molybdenum interstitial in amorphous Al2O3, q = +2, EF = Eg/2 above the VBM, average of the lowest-energy sites of all cells; HSE06 on r2SCAN geometries (remark: not checked against measurements; a learned potential made the glass; the glass settled further in some cells); E_sol (ref. free Mo atom) -3.30 eV